| Formula | Symmetry | Case | Theory | Remark | Result | expt. |
|---|---|---|---|---|---|---|
| Li2GeO3 (lithium metagermanate) | C2/m | - | DFT (r2SCAN) | - | net magnetic moment μ 0.00 μB per atom | - |
| CoTiLiSi | F-43m | temperature: 900, bands: hse06, carriers: holes, doping: 19 | phonons at Γ and the response to a field (r2SCAN) | - | static dielectric constant used in AMSET 34.6; ħω_po 44 meV | - |
| PdTl2As4Se6S2 | P-1 | - | r2SCAN+rVV10 | - | B_0 23 GPa | - |
| Ca3WO6 | Pc | - | r2SCAN+U | - | ΔH_f -3.04 eV atom⁻¹ | Ca3WO6 (P21/c): formation enthalpy = -2930.5 kJ/mol, or -3.0372 eV/atom (298 K) |
| Sn2GeOsS4 | P1 | - | DFT (r2SCAN) | - | net magnetic moment μ 0.00 μB per atom | - |
| K2Li2SrBi2 | R-3m | (0001) surface | r2SCAN+rVV10 | - | surface energy γ 0.15 J/m2 | - |
| AlLu3SrSiO9 | P21/c | temperature: 300 | Boltzmann equation in r2SCAN | - | mode-averaged phonon linewidth normalized by frequency at 300 K with the r2SCAN meta-GGA 2.8 %; off-diagonal share of the lattice thermal conductivity at 300 K from r2SCAN Boltzmann transport 28.00 % | - |
| MoMgB4 | P6/mmm | spin-orbit: if heavy | linear response in r2SCAN | - | electron-phonon interaction constant λ 0.34 | - |
| Sc2HfAu3 | P21/m | no spin | DFT (r2SCAN) | - | volume 19.8 Å³ per atom | - |
| CaBi5 | P-3m1 | (10-11) surface | DFT (r2SCAN) | perhaps lowered by a distortion | surface energy γ 0.18 J/m2 | - |
| GaSbO4 (gallium antimonate) | Cmmm | - | hybrid DFT (HSE06) | - | calculated smallest valence-to-conduction band separation at the same k-point 3.05 eV; calculated band gap in the presence of spin-orbit coupling 3.06 eV | - |
| VAlMg2N4 | I-4 | - | r2SCAN+rVV10 | - | B_0 162 GPa | - |
| Mo2SiTeSe5 | P2 | - | r2SCAN+rVV10 | - | ΔH_f -0.56 eV atom⁻¹ | - |
| GaGe2SbTe6 | R3 | temperature: 600, bands: hse06, carriers: holes, doping: 19 | perturbation theory (r2SCAN) | - | electronic relative permittivity ε_el provided to AMSET 17.5 | - |
| Y2Bi2Te3 | R-3m | - | r2SCAN+D4 | - | net magnetic moment μ 0.00 μB per atom | - |
| Ta2Sn4Hf2O13 | C2221 | (010) surface | DFT (r2SCAN) | perhaps lowered by a distortion | surface energy γ 0.88 J/m2 | - |
| TlIn3S3 | Pnnm | temperature: 600, bands: hse06, carriers: holes, doping: 19 | AMSET without the carriers' screening of phonons (r2SCAN's bands fitted to HSE06's, with spin-orbit coupling) | - | μ_p at 600 K from AMSET 5 cm² V⁻¹ s⁻¹; AMSET hole mobility along the second-best axis at 600 K 6 cm² V⁻¹ s⁻¹; fraction of hole scattering due to polar phonons in the pure crystal at 600 K 97 %; inverse hole lifetime due to polar phonons in the impurity-free crystal at 600 K 300.7 per ps; AMSET carrier mobility at a p-type doping level of 10¹⁹ cm⁻³ and T = 600 K 4 cm² V⁻¹ s⁻¹; electrical conductivity σ computed with AMSET for 10¹⁹ cm⁻³ hole doping at 600 K 7 S/cm | - |
| Pd4Mg4Li2GeSb3 | Cmm2 | - | r2SCAN+rVV10 | - | volume 17.9 Å³ per atom | - |
| SnTiPb2O6 | P4mm | - | DD-r2SCANH with spin-orbit coupling | - | calculated E_g 3.80 eV | - |
| OsRuRe8 | Amm2 | - | DFT (r2SCAN) | - | ΔH_f -0.04 eV atom⁻¹ | - |
| Zr3ScC3O | P4/mmm | - | DFT (r2SCAN) | - | ΔH_f -1.52 eV atom⁻¹ | - |
| MgLi2B4 | R-3m | - | rev-vdW-DF2 | - | ΔH_f -0.15 eV atom⁻¹ | - |
| SnO2 (tin(IV) oxide) | I4/m | - | r2SCAN+rVV10 | - | net magnetic moment μ 0.00 μB per atom | - |
| Fe4PbSr6O10Cl6 | P-4m2 | carriers: holes | hybrid DFT (HSE06) | without spin-orbit coupling | smallest eigenvalue of the HSE06 hole effective mass tensor 0.33 m_e; assured m*_DOS,h (HSE06) 0.88 m_e; HSE06 hole complexity factor 2.4; assured hole Fermi surface complexity factor (HSE06) 2.4; minimum vertical separation between the two highest valence bands near the VBM (HSE06) 0.98 eV | - |